r2SCAN+rVV10 predicts that MoPbBa2O6 (space group P21/c, no. 14) has an average volume per atom of 15.9 Å^3/atom.

r2SCAN meta-GGA predicts that Ti12Zr5PtPb18O54 (space group Pm, no. 6) has a crystal density of 8.01 g cm⁻³, a ΔE vs. competing phases of 25 meV per atom and an energy of cohesion of 5.74 eV/atom.

r2SCAN meta-GGA gives ZnLi2GeS4 (space group Pc, no. 7) an E_f of -1.04 eV/atom.

r2SCAN meta-GGA gives YPd2Ga (space group Pnma) an average volume per atom of 18.2 Å^3/atom.

r2SCAN meta-GGA predicts that Ir15Os3W14 (space group P21/m, no. 11) has a crystal density of 21.18 g cm⁻³, a ΔE vs. competing phases of 35 meV per atom, an energy of cohesion of 7.85 eV/atom and a DOS at E_F of 0.57 per eV per atom.

r2SCAN+U+rVV10 predicts that Mn7As6O20H8 (space group R-3, no. 148) has an E_f of -1.52 eV/atom.

r2SCAN+rVV10 gives the (100) face of In4ZnCdSe4S4 (space group F-43m, no. 216) a surface formation energy of 0.54 J/m².

r2SCAN+rVV10 predicts that Nb5Sn9Se19 (space group Amm2, no. 38) (NSP calculation) has a crystal density of 6.33 g cm⁻³, an energy of cohesion of 4.22 eV/atom and a DOS at E_F of 0.364 per eV per atom.

r2SCAN meta-GGA gives Ta4Mg3O12F2 (space group P3, no. 143) an E_f of -3.16 eV/atom.

r2SCAN meta-GGA gives Cs8Zn8Mo12O49 (space group P1, no. 1) a hole self-trapping energy of 1.23 eV and a hole polaron level above the VBM of 2.41 eV.

vdW-DF-cx gives BiSbSe2S2 (space group Cmc21, no. 36) an E_f of -0.28 eV/atom.

r2SCAN meta-GGA predicts that Nb8Li5O16 (space group P-3m1, no. 164) has a crystal density of 5.50 g cm⁻³, a ΔE vs. competing phases of 90 meV per atom, an energy of cohesion of 6.19 eV/atom and a DOS at E_F of 0.09 per eV per atom.

r2SCAN meta-GGA gives ordered Mg0.5Cd0.5Te (space group P2/m, no. 10) a net spin moment of 0.00 μB/atom.

r2SCAN meta-GGA predicts that the (001) face of SnMgGd (space group I4/mmm, no. 139) has a work function of 3.09 eV.

HSE06 hybrid DFT gives Al2GeTe2 (space group P3m1) a calculated electronic band gap of 1.32 eV.

HSE06 hybrid DFT gives Be8CuAg15Ge8O32 (space group I-4, no. 82) a calculated electronic band gap of 1.40 eV.

r2SCAN meta-GGA predicts that VBO4 (space group P21, no. 4) has a crystal density of 2.49 g cm⁻³ and an energy of cohesion of 6.19 eV/atom.

r2SCAN meta-GGA predicts that Na2Nb6C3O6 (space group P63/mcm) has a modulus of rigidity of 71 GPa and a Young's modulus of elasticity of 181 GPa.

r2SCAN meta-GGA gives Zn2BaB3As2N3 (space group P321, no. 150) a modulus of rigidity of 48 GPa and a Young's modulus of elasticity of 114 GPa.

HSE06 hybrid DFT gives SnZrO3 (space group P21/c, no. 14) a calculated lowest direct bandgap of 3.05 eV and a crystal density of 5.37 g cm⁻³.

r2SCAN+rVV10 predicts that Y2LiKGe2S6 (space group P21/m, no. 11) has an average volume per atom of 23.2 Å^3/atom.

r2SCAN meta-GGA gives LaNb3O6 (space group P63/mcm) a crystal density of 6.25 g cm⁻³, a ΔE vs. competing phases of -46 meV per atom and an energy of cohesion of 7.02 eV/atom.

r2SCAN meta-GGA predicts that Mo5Nb7In4O24 (space group Cm, no. 8) has a crystal density of 5.07 g cm⁻³, a ΔE vs. competing phases of 211 meV per atom and an energy of cohesion of 5.87 eV/atom.

HSE06 hybrid DFT predicts that Sb2P3N7 (space group P-421m, no. 113) has a calculated lowest direct bandgap of 2.69 eV and a calculated fundamental gap including spin–orbit effects of 2.27 eV.